Calculated properties

crystal & system & method & remark & result \\
\hline
otherwise H-saturated 4H-SiC(0001) & reaction B(CH3)3(g) → B(CH3)2* + CH3* (dissociative adsorption) at two neighbouring top atoms (bare Si and bare Si), 0.98 nm² cell & r2SCAN+rVV10 & - & product-state bond length of the newly formed B–Si bond 2.10 angstrom; product-state bond length of the newly formed C–Si bond 1.88 angstrom \\
Ru(0001) (clean surface) & reaction toluidine → C7H8N* + H* (by C-H scission; toluidine = p-toluidine), 1.01 nm² cell, gas at 10 Pa & transition-state theory on optB88-vdW//r2SCAN+rVV10 & r2SCAN+rVV10 missed its lab check on sticking probabilities; assumes that the H is carried off & common logarithm of the net per-site reaction rate in s⁻¹ at 150 °C, competition from other reactions ignored 4.1; common logarithm of the net per-site reaction rate in s⁻¹ at 250 °C, competition from other reactions ignored 4.3; common logarithm of the net per-site reaction rate in s⁻¹ at 350 °C, competition from other reactions ignored 4.3; common logarithm of the net per-site reaction rate in s⁻¹ at 450 °C, competition from other reactions ignored 4.3 \\
adsorbate-free Ge(001)-(2×1) strained biaxially by +1.5% in the surface plane & reaction SiH2Cl2(g) → SiHCl2* + H* (dissociative adsorption) at the two atoms of one dimer (bare Ge and bare Ge), 2.64 nm² cell & HSE06-D3(BJ)//r2SCAN+rVV10 & r2SCAN+rVV10 missed its lab check on barriers & barrier height referenced to the adsorbed state 0.58 eV; E$_{TS}$ relative to separated reactants -0.04 eV; ΔE‡_rev 1.76 eV; overall energy barrier (largest rise from any state to a later one) 0.58 eV \\
Sr + Xe system (two neutral atoms in free space) & lowest electronic state found, relative to the separate atoms & scalar-relativistic r2SCAN & not checked against measurements & pair potential V(r) at r = 2.4 Å 3.273 eV; pair potential V(r) at r = 2.6 Å 1.813 eV; pair potential V(r) at r = 2.8 Å 1.036 eV; pair potential V(r) at r = 3 Å 0.619 eV; pair potential V(r) at r = 3.25 Å 0.347 eV; pair potential V(r) at r = 3.5 Å 0.206 eV \\
Si(111) surface with each topmost Si atom bonded to one H atom & etch step (*Si)GeHCl2 → *SiH + GeCl2(g) (GeCl2 leaving), 1.15 nm² cell & transition-state theory on HSE06-D3(BJ)//r2SCAN+rVV10 with a ωB97M-V cluster correction & r2SCAN+rVV10 missed its lab check on barriers & log10 of the first-order rate constant (s⁻¹) for crossing the reaction barrier at 25 °C -15.5; log10 of the first-order rate constant (s⁻¹) for crossing the reaction barrier at 250 °C -3.4; log10 of the first-order rate constant (s⁻¹) for crossing the reaction barrier at 600 °C 3.1 \\
α-cristobalite SiO2(101) with 4.9 F per nm² & etch step (*O)2SiF2 + HF(g) + H2O(g) → (*O)SiF3 + *OH + H2O(g) (HF breaking the Si-O back bond, with H2O as the proton's relay; once the site has reacted with 1 HF), 1.63 nm² cell & r2SCAN+rVV10 & - & interatomic Si-F distance in the activated complex (bond made by the reaction) 1.71 angstrom; O-H distance at the transition state (a bond that the reaction forms, shorter of two) 0.99 Å; O-H distance at the transition state (a bond that the reaction forms, longer of two) 1.35 Å; fluorine-hydrogen distance in the transition-state geometry, for the bond that breaks 1.65 angstrom; oxygen-hydrogen distance in the transition-state geometry, for the bond that breaks 1.11 angstrom; silicon-oxygen distance in the transition-state geometry, for the bond that breaks 1.74 angstrom \\
clean (100)-oriented TiN surface & reaction iPrOH → OiPr* + H* (by O-H scission, with the H going to the surface's N; iPrOH = isopropanol), 1.16 nm² cell, gas at 10 Pa & transition-state theory on rev-vdW-DF2//r2SCAN+rVV10 & this method missed its lab check on sticking probabilities; its electronic state is in doubt & Arrhenius activation energy at 250 °C, relative to the adsorbed state 0.23 eV; base-10 logarithm of the unimolecular rate constant from the adsorbed state in s⁻¹ at 250 °C 10.5; log k$_{b}$ (base 10, backward reaction, s⁻¹) at 250 °C 11.3; log10 of the gross forward rate per site in s⁻¹ at 250 °C, not corrected for the reverse reaction 4.4 \\
gas-phase AlH(CH$_{3}$)$_{2}$ + NH$_{2}$ → Al(CH$_{3}$)$_{2}$ + NH$_{3}$ abstraction transition state & doublet path & ωB97X-D3(BJ) & - & Al···H separation in the bond undergoing cleavage 1.81 angstrom; Mayer bond order of the scissile aluminum–hydrogen bond 0.64; r(N–H) for the bond being formed 1.35 angstrom; Mayer bond index for the forming N-H bond 0.35 \\
free-standing (112) slab of tetragonal (P42/nmc) HfO$_{2}$ with 8 cation layers & indexed on a 3.6 × 3.6 × 5.2 Å cell, with 2 × (O replaced by 2 F) on each face per 36 Å² cell & PBEsol on r2SCAN+rVV10 geometries & not checked against measurements & E$_{rel}$ of the parent crystal (reference: bulk monoclinic P21/c) 134.8 meV per cation \\
SiH$_{3}$(NiPr$_{2}$)/RuAl(110), clean surface & coverage 1.00 per nm², intact & r2SCAN+rVV10 & this method missed its lab check; at best metastable, as a reacted form is lower in r2SCAN+rVV10 & binding energy to the surface (negative if bound) -1.05 eV \\
bare Mo(110) versus amorphous SiO2 with 4.1 OH per nm² & initial uptake of MoCl5 after the inhibitor imidazole (100 Pa; a layer with a one-molecule gap in each cell wherever it stays), precursor at 10 Pa & transition-state theory on r2SCAN+rVV10 (no better than guessing on published processes) & this method missed its lab check on sticking probabilities; first steps on ideal surfaces, not a film's selectivity; one patch of a glass that a learned potential made; the slab has a lower form; this approach missed its lab check on selectivity; uptake on Mo(110) may be too high; uptake on SiO2 may be too low & log10[uptake rate on Mo(110) / uptake rate on SiO$_{2}$] at 250 °C 1.0; log10[uptake rate on Mo(110) / uptake rate on SiO$_{2}$] at 400 °C 1.8; log10[uptake rate on Mo(110) / uptake rate on SiO$_{2}$] at 550 °C 2.2 \\
beta-gallium(III) oxide & In at the Ga position neighboring a vacant O site, charge 0, on the O site with 3 Ga at 1.84 to 1.94 Å and the Ga site with 4 O at 1.84 to 1.87 Å, atom: Ga with 3 O at 1.86 to 1.91 Å and 1 In at 2.56 Å, 1.7 Å from the defect & r2SCAN ΔSCF & such values missed their lab check, which had only other elements & Ga 2p core-level shift relative to the same site in the perfect crystal -0.35 eV; Ga 2p core-level binding energy shift relative to the average over Ga sites in the perfect crystal -0.31 eV; initial-state component of the gallium 2p XPS chemical shift, referenced to the same crystallographic site in the defect-free host 0.18 eV; ΔE$_{B}$(Ga 2p) due to final-state effects (vs. the same site in the pristine host) -0.53 eV \\